Computed values

optB88-vdW//rev-vdW-DF2 predicts that the reaction Co(CH3CH(CH2)NC(CH3)NCH(CH3)CH3)* → Co* + CH3CH(CH2)NC(CH3)NCH(CH3)CH3* on Co/Si-terminated CoSi(100) precovered with 15.4 Si per nm² (cell cross-section 1.56 nm^2) (remark: the same calculation in rev-vdW-DF2 missed its lab check on clean surfaces' barriers; the surface itself rearranges; the layer rearranges into a lower form than its reference; an adsorbed state may be short-lived; the layer is metastable) has an activation energy of the reverse reaction from the separately adsorbed products of 1.86 eV. r²SCAN+rVV10//rev-vdW-DF2 predicts that the reaction SiHCl3* → SiHCl2* + Cl* on Ni-terminated δ-Ni2Si(100) (axes b < a < c) precovered with 5.7 Cl per nm² (cell cross-section 1.05 nm^2) (remark: the same calculation in rev-vdW-DF2 missed its lab check on clean surfaces' barriers; the layer rearranges into a higher form than its reference, and a lower one may exist; the barrier may be too high, as the path starts above the reactants' lowest state) has an activation energy of the reverse reaction from the separately adsorbed products of 1.44 eV. r²SCAN+rVV10//rev-vdW-DF2 gives SiHI$_{2}$* → SiI$_{2}$* + H* on Cl-precovered, Si-terminated Mo$_{3}$Si(110) (4.4 Cl/nm²) (cell cross-section 1.35 nm^2) (remark: the same calculation in rev-vdW-DF2 missed its lab check on clean surfaces' barriers) an activation energy of the reverse reaction from the separately adsorbed products of 0.19 eV. RPBE//rev-vdW-DF2 predicts that CH$_{3}$OH* → CH$_{2}$OH* + H* on Ru(10$\bar{1}$5) precovered with 5.9 C$_{2}$H$_{5}$/nm² (cell cross-section 1.35 nm^2) (remark: the layer rearranges into a higher form than its reference, and a lower one may exist; the layer rearranges into a lower form than its reference; the layer has a lower arrangement that the search missed; the barrier may be too high, as the path starts above the reactants' lowest state; the search may have missed a lower arrangement of the layer) has an activation energy of the reverse reaction from the separately adsorbed products of 1.16 eV. r²SCAN+rVV10//rev-vdW-DF2 gives the bond-breaking step CH$_{3}$CH$_{2}$OH* → CH$_{3}$CHOH* + H* on oxygen-precovered molybdenum (110), 10.7 O nm⁻² (cell cross-section 1.12 nm^2) (remark: the same calculation in rev-vdW-DF2 missed its lab check on clean surfaces' barriers; the layer rearranges into a lower form than its reference; the layer has a lower arrangement that the search missed) an activation energy of the reverse reaction from the separately adsorbed products of 1.20 eV. optB88-vdW//rev-vdW-DF2 gives H–I bond cleavage (HI* → H* + I*) on the O-covered (14.5 atoms/nm²) Si termination of tetragonal MoSi$_{2}$(112) (cell cross-section 1.24 nm^2) (remark: the same calculation in rev-vdW-DF2 missed its lab check on clean surfaces' barriers; the surface itself rearranges; the layer rearranges into a lower form than its reference; the layer has a lower arrangement that the search missed; may include a further rebuilding of the surface) an activation energy of the reverse reaction from the separately adsorbed products of 2.55 eV. optB88-vdW//rev-vdW-DF2 predicts that the reaction CH4* → CH3* + H* on Ru/Si-terminated CsCl-type RuSi(110) precovered with 8.2 CH3 per nm² (0.97 nm² cell) (remark: the same calculation in rev-vdW-DF2 missed its lab check on clean surfaces' barriers; the surface itself rearranges; the layer rearranges into a higher form than its reference, and a lower one may exist; the barrier may be too high, as the path starts above the reactants' lowest state) has an activation energy of the reverse reaction from the separately adsorbed products of 0.59 eV. rev-vdW-DF2 predicts that the bond scission step NiCl$_{2}$* → NiCl* + Cl* on the Ni/Si-terminated (111) facet of NiSi at an initial coverage of 2.6 H* per nm² (cell cross-section 1.16 nm^2) (remark: this method missed its lab check on clean surfaces' barriers; the layer rearranges into a higher form than its reference, and a lower one may exist) has an activation energy of the reverse reaction from the separately adsorbed products of 0.73 eV, a saddle-point energy with respect to the gaseous reactant of -3.47 eV and a change in transition-state energy from the clean surface, with both energies relative to the gas of 0.47 eV. rev-vdW-DF2 predicts that dissociation of adsorbed AlH(CH$_{3}$)$_{2}$ into Al(CH$_{3}$)$_{2}$* and H* on Al-terminated RuAl(100) bearing 6.5 CH$_{3}$ per nm² (cell cross-section 1.07 nm^2) (remark: this method missed its lab check on clean surfaces' barriers; the layer rearranges into a higher form than its reference, and a lower one may exist; an adsorbed state may be short-lived; the barrier may be too high, as the path starts above the reactants' lowest state) has an activation energy of the reverse reaction from the separately adsorbed products of 0.96 eV. optB88-vdW//rev-vdW-DF2 gives the reaction Si2H6* → SiH3SiH2* + H* on Rh(111) precovered with 2.5 Me-amd per nm² (1.57 nm² cell, Me-amd: N,N'-dimethylacetamidinate) (remark: the same calculation in rev-vdW-DF2 missed its lab check on clean surfaces' barriers; an adsorbate has partly split; the saddle has no imaginary mode on a rigid slab; the saddle is mainly another motion than the bond's breaking; further bonds break past the saddle) an activation energy of the reverse reaction from the separately adsorbed products of 3.95 eV.